Crystal & Space group & Method & Result \\
\hline
Y2CoPtO6 & P21/c & r2SCAN+U & field gradient Vzz (Y) -8.55 ×10²¹ V/m²; field gradient's asymmetry (Y) 0.42; field gradient Vzz (Co) 9.52 ×10²¹ V/m²; field gradient's asymmetry (Co) 0.66; quadrupole coupling size (Co) 96.7 MHz; highest NQR line (Co) 19.8 MHz \\
Sn$_{3}$Pb$_{2}$CaSe$_{6}$ & C2/m, monoclinic & r2SCAN+rVV10 & field gradient Vzz (Ca) -0.59 ×10²¹ V/m²; field gradient's asymmetry (Ca) 0.33; quadrupole coupling size (Ca) 0.587 MHz; highest NQR line (Ca) 0.124 MHz; field gradient Vzz (Pb) 3.58 ×10²¹ V/m²; field gradient's asymmetry (Pb) 0.29 \\
BaAgF4 & Cmcm & r2SCAN & field gradient Vzz (Ag) -4.38 ×10²¹ V/m²; field gradient's asymmetry (Ag) 0.36; field gradient Vzz (Ba) 11.2 ×10²¹ V/m²; field gradient's asymmetry (Ba) 0.53; quadrupole coupling size (Ba) 63.9 MHz; highest NQR line (Ba) 33.4 MHz \\
La4Pt3Si & Pmm2 & r2SCAN & field gradient Vzz (Si) -2.59 ×10²¹ V/m²; field gradient's asymmetry (Si) 0.38 \\
NbTiSbO$_{6}$ & P$\bar{1}$, triclinic & r2SCAN & field gradient Vzz (Ti) -1.98 ×10²¹ V/m²; field gradient's asymmetry (Ti) 0.45; quadrupole coupling size (Ti) 11.8 MHz; highest NQR line (Ti) 2.48 MHz; field gradient Vzz (Nb) -5.00 ×10²¹ V/m²; field gradient's asymmetry (Nb) 0.68 \\
NaMo(SO4)2 & P-3 & r2SCAN+U & field gradient Vzz (Na) 0.50 ×10²¹ V/m²; field gradient's asymmetry (Na) 0.00; quadrupole coupling size (Na) 1.25 MHz; highest NQR line (Na) 0.626 MHz; field gradient Vzz (Mo) -3.50 ×10²¹ V/m²; field gradient's asymmetry (Mo) 0.00 \\
InBaGe$_{2}$ & Pnma, orthorhombic & r2SCAN & field gradient Vzz (Ba) -2.57 ×10²¹ V/m²; field gradient's asymmetry (Ba) 0.44; quadrupole coupling size (Ba) 14.7 MHz; highest NQR line (Ba) 7.56 MHz; field gradient Vzz (In) -10.8 ×10²¹ V/m²; field gradient's asymmetry (In) 0.23 \\
FrAgZrSe3 & Cmcm & r2SCAN+rVV10 & field gradient Vzz (Fr) 20.6 ×10²¹ V/m²; field gradient's asymmetry (Fr) 0.48; field gradient Vzz (Ag) -1.88 ×10²¹ V/m²; field gradient's asymmetry (Ag) 0.28; field gradient Vzz (Zr) 4.20 ×10²¹ V/m²; field gradient's asymmetry (Zr) 0.30 \\
TlYCu2F8 & I422 & r2SCAN+U & field gradient Vzz (Tl) 8.47 ×10²¹ V/m²; field gradient's asymmetry (Tl) 0.00; field gradient Vzz (Y) 3.26 ×10²¹ V/m²; field gradient's asymmetry (Y) 0.00; field gradient Vzz (Cu) -16.6 ×10²¹ V/m²; field gradient's asymmetry (Cu) 0.06 \\
CrAmTeO6 & P-31c & r2SCAN+U & field gradient Vzz (Cr) 0.84 ×10²¹ V/m²; field gradient's asymmetry (Cr) 0.20; quadrupole coupling size (Cr) 3.03 MHz; highest NQR line (Cr) 1.52 MHz; field gradient Vzz (Te) 3.23 ×10²¹ V/m²; field gradient's asymmetry (Te) 0.60 \\
Sn$_{2}$SCl$_{2}$ & P2$_{1}$/m, monoclinic & r2SCAN+rVV10 & field gradient Vzz (S) -2.78 ×10²¹ V/m²; field gradient's asymmetry (S) 0.98; quadrupole coupling size (S) 4.67 MHz; highest NQR line (S) 2.68 MHz \\
MoKCsF$_{6}$ & P$\bar{3}$1c, trigonal & r2SCAN+U & field gradient Vzz (Cs) -0.36 ×10²¹ V/m²; field gradient's asymmetry (Cs) 0.00; quadrupole coupling size (Cs) 0.029 MHz; highest NQR line (Cs) 0.006 MHz; field gradient Vzz (K) 1.93 ×10²¹ V/m²; field gradient's asymmetry (K) 0.00 \\
Cr$_{2}$YSiC & Cmcm, orthorhombic & r2SCAN & field gradient Vzz (Y) -2.30 ×10²¹ V/m²; field gradient's asymmetry (Y) 0.46; field gradient Vzz (Cr) 2.55 ×10²¹ V/m²; field gradient's asymmetry (Cr) 0.75; quadrupole coupling size (Cr) 9.26 MHz; highest NQR line (Cr) 5.04 MHz \\
Tl$_{6}$I$_{5}$Cl & C2/m, monoclinic & r2SCAN+rVV10 & field gradient Vzz (Cl) -0.43 ×10²¹ V/m²; field gradient's asymmetry (Cl) 0.99; quadrupole coupling size (Cl) 0.848 MHz; highest NQR line (Cl) 0.489 MHz \\
Y2Pd2O7 & Fd-3m & r2SCAN & field gradient Vzz (Y) -10.1 ×10²¹ V/m²; field gradient's asymmetry (Y) 0.00 \\
OsMgPbO$_{6}$ & P312, trigonal & r2SCAN & field gradient Vzz (O) 5.71 ×10²¹ V/m²; field gradient's asymmetry (O) 0.63; quadrupole coupling size (O) 3.54 MHz; highest NQR line (O) 0.994 MHz \\